At the r2SCAN level, Sc5Co4Pt [P4/mmm, tetragonal] shows a mean net atomic charge of Sc from Bader analysis of 1.47 e, a mean net atomic charge of Co from Bader analysis of -1.42 e and a mean net atomic charge of Pt from Bader analysis of -1.67 e.

According to r2SCAN, Ca2MgSn [Fm-3m] has a mean net atomic charge of Ca from Bader analysis of 1.26 e, a mean net atomic charge of Mg from Bader analysis of -0.24 e and a mean net atomic charge of Sn from Bader analysis of -2.29 e.

At the r2SCAN level, BaSrYNbO6 [P222] shows a mean net atomic charge of Ba from Bader analysis of 1.57 e, a mean net atomic charge of Sr from Bader analysis of 1.64 e, a mean net atomic charge of Y from Bader analysis of 2.21 e, a mean net atomic charge of Nb from Bader analysis of 2.87 e and a mean net atomic charge of O from Bader analysis of -1.38 e.

At the r2SCAN+rVV10 level, C11H7NO6 [P-1, triclinic] shows a mean net atomic charge of C from Bader analysis of 0.41 e, a mean net atomic charge of H from Bader analysis of 0.11 e, a mean net atomic charge of O from Bader analysis of -0.95 e and a mean net atomic charge of N from Bader analysis of 0.36 e.

According to r2SCAN+rVV10, C5H5N3O [P2_1/c, monoclinic] has a mean net atomic charge of C from Bader analysis of 0.77 e, a mean net atomic charge of H from Bader analysis of 0.26 e, a mean net atomic charge of O from Bader analysis of -1.25 e and a mean net atomic charge of N from Bader analysis of -1.30 e.

According to r2SCAN+U, CsK2PuO5 [Immm, orthorhombic] has a mean net atomic charge of Cs from Bader analysis of 0.87 e, a mean net atomic charge of K from Bader analysis of 0.86 e, a mean net atomic charge of Pu from Bader analysis of 2.72 e and a mean net atomic charge of O from Bader analysis of -1.06 e.

According to r2SCAN+U, MgMn4O8 [R-3m, rhombohedral] has a mean net atomic charge of Mg from Bader analysis of 1.76 e, a mean net atomic charge of Mn from Bader analysis of 1.87 e and a mean net atomic charge of O from Bader analysis of -1.16 e.

At the r2SCAN level, Nb5Ru6Al [Immm, orthorhombic] shows a mean net atomic charge of Nb from Bader analysis of 1.16 e, a mean net atomic charge of Ru from Bader analysis of -1.28 e and a mean net atomic charge of Al from Bader analysis of 1.86 e.

At the r2SCAN+rVV10 level, Sn2Bi2Po5 [P-3m1, trigonal] shows a mean net atomic charge of Sn from Bader analysis of 0.52 e, a mean net atomic charge of Bi from Bader analysis of 0.52 e and a mean net atomic charge of Po from Bader analysis of -0.42 e.

According to r2SCAN+rVV10, Y3Te2Se [I4/mmm, tetragonal] has a mean net atomic charge of Y from Bader analysis of 1.62 e, a mean net atomic charge of Te from Bader analysis of -1.55 e and a mean net atomic charge of Se from Bader analysis of -1.78 e.

According to r2SCAN, LaMgNiZn2 [Imm2, orthorhombic] has a mean net atomic charge of La from Bader analysis of 1.37 e, a mean net atomic charge of Mg from Bader analysis of 1.46 e, a mean net atomic charge of Ni from Bader analysis of -1.23 e and a mean net atomic charge of Zn from Bader analysis of -0.80 e.

According to r2SCAN, Sr3ZnNb2O9 [P-3m1] has a mean net atomic charge of Sr from Bader analysis of 1.65 e, a mean net atomic charge of Zn from Bader analysis of 1.41 e, a mean net atomic charge of Nb from Bader analysis of 2.83 e and a mean net atomic charge of O from Bader analysis of -1.34 e.